a-InGaZnO4, Ga atom (with a share of the trapped electrons; neighbours O at 1.85, 1.93 and 1.97 Å; nearest metal Zn at 2.42 Å; 1.53 Å from the defect) at an O vacancy (charge 0; the missing O was bonded to 1 Ga and 3 Zn; nearest metals Ga at 1.5 Å, Zn at 1.5 Å, Zn at 2.6 Å, Zn at 2.7 Å and Ga at 3.6 Å) / DFT-r2SCAN (remark: not checked against measurements; a learned potential made the glass; with the core hole its sign may differ) / ΔE_B(Ga 1s, initial state) with respect to the pristine-film Ga average: 0.15 eV / Ga 1s binding energy shift in the initial-state approximation, relative to the same atom without the defect: -0.01 eV
dried a-SiO2 with strained, exposed Si atoms and 1.4 free OH groups per nm², surface O atom (bonded to 2 Si, and to Mo of the adsorbate; 0.8 Å below the adsorbate-free surface's top heavy atom; one of 2 alike) beside reacted Mo(NMe2)4 (split into C6H18MoN3 (on O) and C2H6N (on Si)), adsorbed at a surface density of 0.69 × 10¹⁴ per cm² / HSE06 ΔSCF on r2SCAN+rVV10 geometries (remark: its lab check passed, but had no case like this; one small patch, and a learned potential made the glass; the surface is metastable, as it has a lower form; other products may be lower; less sure, as electrons probably drifted into a level that the hole pulls down) / O 1s core ionization energy (relative to the vacuum level of the surface with no adsorbate, calibrated using one experimental peak): 537.86 eV / oxygen 1s core-electron binding energy shift (ΔCEBE) from the same level in the substrate: -0.30 eV